Calculated properties

crystal  symmetry  system  theory  result
PON  Pnma, No. 62  -  r2SCAN meta-GGA  density 3.84 g cm⁻³; cohesive energy E$_{c}$ 4.63 eV per atom
Ni6Ir  R-3  -  r2SCAN meta-GGA  density 11.56 g cm⁻³; decomposition energy (negative if stable) 2 meV per atom; cohesive energy E$_{c}$ 5.01 eV per atom; N(E$_{F}$) 1.02 per eV per atom
scandium tin oxide (Sc$_{2}$SnO$_{5}$)  C2/m, No. 12  without spin polarization  r2SCAN meta-GGA  density 4.95 g cm⁻³; cohesive energy E$_{c}$ 6.19 eV per atom
magnesium silicide (Mg$_{5}$Si)  Cmcm, No. 63  -  r2SCAN meta-GGA  density 1.88 g cm⁻³; decomposition energy (negative if stable) 29 meV per atom; cohesive energy E$_{c}$ 2.28 eV per atom; N(E$_{F}$) 0.24 per eV per atom
Ca3LaGaSb4  Pmn21  -  r2SCAN meta-GGA  density 4.80 g cm⁻³; decomposition energy (negative if stable) 31 meV per atom; cohesive energy E$_{c}$ 3.66 eV per atom; N(E$_{F}$) 0.06 per eV per atom
cobalt gallium oxide (CoGa$_{2}$O$_{5}$)  C2/m, No. 12  -  r²SCAN+U  density 5.79 g cm⁻³; decomposition energy (negative if stable) 49 meV per atom
lanthanum yttrium copper oxide (La$_{2}$YCuO$_{5}$)  P$\bar{3}$m1, No. 164  -  r2SCAN meta-GGA  density 5.43 g cm⁻³; decomposition energy (negative if stable) 31 meV per atom; cohesive energy E$_{c}$ 6.53 eV per atom
aluminum ruthenium vanadium oxide (AlRuVO$_{5}$)  P2/c, No. 13  -  r²SCAN+U  density 5.63 g cm⁻³; decomposition energy (negative if stable) 50 meV per atom; N(E$_{F}$) 0.09 per eV per atom
SrMo2O7  P1  no spin  r2SCAN meta-GGA  density 4.32 g cm⁻³; cohesive energy E$_{c}$ 5.75 eV per atom
silver zinc antimonide (Ag$_{2}$ZnSb)  P$\bar{1}$, No. 2  -  r²SCAN+rVV10  density 8.60 g cm⁻³; decomposition energy (negative if stable) 31 meV per atom; cohesive energy E$_{c}$ 2.71 eV per atom; N(E$_{F}$) 0.23 per eV per atom
Sc3AsSe6  P1  -  r²SCAN+rVV10  density 4.68 g cm⁻³; cohesive energy E$_{c}$ 4.67 eV per atom
titanium selenide (Ti$_{2}$Se$_{5}$)  R$\bar{3}$m, No. 166  -  r²SCAN+rVV10  density 5.30 g cm⁻³; decomposition energy (negative if stable) 227 meV per atom; cohesive energy E$_{c}$ 4.23 eV per atom; N(E$_{F}$) 0.31 per eV per atom
Sc-Mn-In-Bi compound ScMnInBi$_{3}$  C2/m, No. 12  -  r²SCAN+rVV10  density 8.33 g cm⁻³; decomposition energy (negative if stable) 187 meV per atom; cohesive energy E$_{c}$ 3.12 eV per atom; N(E$_{F}$) 0.51 per eV per atom
yttrium silver palladium oxide (YAg$_{3}$PdO$_{4}$)  C2/m, No. 12  -  r2SCAN meta-GGA  density 7.06 g cm⁻³; decomposition energy (negative if stable) 107 meV per atom; cohesive energy E$_{c}$ 4.37 eV per atom
palladium tin ruthenium telluride (Pd$_{2}$SnRuTe$_{6}$)  R$\bar{3}$m, No. 166  -  r²SCAN+rVV10  density 7.86 g cm⁻³; decomposition energy (negative if stable) 203 meV per atom; cohesive energy E$_{c}$ 3.58 eV per atom; N(E$_{F}$) 0.65 per eV per atom
V-Fe-Ir compound V$_{2}$FeIr  Fm$\bar{3}$m, No. 225  -  r2SCAN meta-GGA  density 10.99 g cm⁻³; decomposition energy (negative if stable) 174 meV per atom; cohesive energy E$_{c}$ 5.55 eV per atom; N(E$_{F}$) 0.95 per eV per atom